Computed values

- Sr2FeHfO6 in C2/m, #12: r2SCAN+U dNN(Fe–O) 1.88 angstrom, dNN(Hf–O) 2.00 angstrom, dNN(Sr–O) 2.51 angstrom
- Zr2Ni6Rh in C2/m: r²SCAN distance between nearest nickel atoms 2.32 angstrom, dNN(Ni–Rh) 2.41 angstrom, dNN(Zr–Ni) 2.72 angstrom
- CaYCuS3 in P21/m, #11: r²SCAN dNN(Cu–S) 2.33 angstrom, dNN(Y–S) 2.70 angstrom, dNN(Ca–S) 2.89 angstrom
- CaHf2WO8 in Cmmm: r²SCAN dNN(W–O) 1.90 angstrom, dNN(Hf–O) 2.02 angstrom, dNN(Ca–O) 2.20 angstrom
- ErNiGa in Pnma, #62: r²SCAN dNN(Ni–Ga) 2.47 angstrom, dNN(Er–Ni) 2.79 angstrom
- La5PdCu2 in I4/mcm: r²SCAN distance between nearest copper atoms 2.44 angstrom, dNN(La–Cu) 2.96 angstrom, dNN(La–Pd) 3.19 angstrom
- Sr2Ca2Au in C2/m, #12: r²SCAN distance between nearest gold atoms 3.06 angstrom, dNN(Ca–Au) 3.06 angstrom, dNN(Sr–Au) 3.11 angstrom
- FePtAl2 in P4/mmm, #123: r²SCAN dNN(Fe–Al) 2.62 angstrom, dNN(Pt–Al) 2.62 angstrom